We ran r2SCAN on rhombohedral InSn2As2 [R-3m] and found that its root-mean-square Fermi velocity is 9.38 10⁵ m/s, its plasma frequency along a is 5.54 eV, its plasma frequency along b is 5.54 eV and its plasma frequency along c is 4.09 eV.
When hexagonal YScTi [P63/mmc] is calculated with r2SCAN, the root-mean-square Fermi velocity is 1.62 10⁵ m/s, the plasma frequency along a is 1.92 eV, the plasma frequency along b is 1.92 eV and the plasma frequency along c is 0.89 eV.
We ran r2SCAN on orthorhombic BaGaSi5 [Pnma] and found that its root-mean-square Fermi velocity is 8.71 10⁵ m/s, its plasma frequency along a is 0.90 eV, its plasma frequency along b is 5.80 eV and its plasma frequency along c is 1.30 eV.
When monoclinic ZrTi2 [C2/m] is calculated with r2SCAN, the root-mean-square Fermi velocity is 3.02 10⁵ m/s, the plasma frequency along a is 3.03 eV, the plasma frequency along b is 3.83 eV and the plasma frequency along c is 3.56 eV.
When orthorhombic TiMoN2 [Pmmn] is calculated with r2SCAN, the root-mean-square Fermi velocity is 3.39 10⁵ m/s, the plasma frequency along a is 2.16 eV, the plasma frequency along b is 2.32 eV and the plasma frequency along c is 2.38 eV.
When Sr2CaGa8 [Immm] is calculated with r2SCAN, the root-mean-square Fermi velocity is 6.43 10⁵ m/s, the plasma frequency along a is 4.60 eV, the plasma frequency along b is 4.51 eV and the plasma frequency along c is 1.74 eV.
We ran r2SCAN on W3Al [Pm-3n] and found that its root-mean-square Fermi velocity is 5.72 10⁵ m/s, its plasma frequency along a is 4.64 eV, its plasma frequency along b is 4.64 eV and its plasma frequency along c is 4.64 eV.
We ran r2SCAN on tetragonal Cu6Be6Zn [I4/mmm] and found that its root-mean-square Fermi velocity is 10.71 10⁵ m/s.